At the r2SCAN level, tetragonal Na₄NpS₅ (No. 87) shows a mean atomic volume of 22.2 Å³/atom.
According to r2SCAN+U, LiMnP3O9 (P212121) has a mean atomic volume of 11.5 Å³/atom.
At the r2SCAN level, tetragonal ZrZnGe₂ (No. 129) shows a mean atomic volume of 17.2 Å³/atom.
At the r2SCAN+rVV10 level, monoclinic KAsBr₄ (No. 15) shows a mean atomic volume of 32.1 Å³/atom.
According to r2SCAN, trigonal CrMnFe (No. 164) has a mean atomic volume of 12.6 Å³/atom.
According to r2SCAN+rVV10, C16H14BrNO4 (P21) has a mean atomic volume of 9.5 Å³/atom.
At the r2SCAN level, monoclinic Ba₂Cd₃In (No. 8) shows a mean atomic volume of 32.3 Å³/atom.
According to r2SCAN+U+rVV10, triclinic KCu₂TiCl₈ (No. 2) has a mean atomic volume of 24.5 Å³/atom.
According to r2SCAN, monoclinic CuPd₂Te₄ (No. 12) has a mean atomic volume of 23.1 Å³/atom.
According to r2SCAN, cubic AgMn₄S₈ (No. 216) has a mean atomic volume of 19.1 Å³/atom.
According to r2SCAN+rVV10, monoclinic Fr₂US₃ (No. 12) has a mean atomic volume of 33.8 Å³/atom.
According to r2SCAN+rVV10, Tl3CrPu2Se6 (C2/m) has a mean atomic volume of 27.6 Å³/atom.
According to r2SCAN, tetragonal BaMg₂PdAl (No. 123) has a mean atomic volume of 25.8 Å³/atom.
According to r2SCAN, tetragonal ZrNiGa₅ (No. 123) has a mean atomic volume of 16.1 Å³/atom.
According to r2SCAN, orthorhombic Rb₄Au₃Cd (No. 25) has a mean atomic volume of 38.3 Å³/atom.
According to r2SCAN, monoclinic Li₃Al₂RhO₆ (No. 12) has a mean atomic volume of 8.5 Å³/atom.
According to r2SCAN+rVV10, monoclinic RbNiPaTe₃ (No. 11) has a mean atomic volume of 32.9 Å³/atom.
At the r2SCAN+rVV10 level, orthorhombic MnAuInTe₃ (No. 62) shows a mean atomic volume of 27.0 Å³/atom.
At the r2SCAN+rVV10 level, orthorhombic SrLuCuTe₃ (No. 63) shows a mean atomic volume of 28.6 Å³/atom.
According to r2SCAN+U, tetragonal Mg₃₀FeVO₃₂ (No. 123) has a mean atomic volume of 9.4 Å³/atom.
At the r2SCAN level, cubic K₄HgNp₃O₁₂ (No. 229) shows a mean atomic volume of 15.6 Å³/atom.
According to r2SCAN+rVV10, orthorhombic Rb₂Cu₂HfTe₄ (No. 21) has a mean atomic volume of 31.0 Å³/atom.
At the r2SCAN+rVV10 level, monoclinic La₆Bi₃Sb₂Se (No. 12) shows a mean atomic volume of 34.5 Å³/atom.
According to r2SCAN, monoclinic Ba₅PdAg₂ (No. 15) has a mean atomic volume of 42.7 Å³/atom.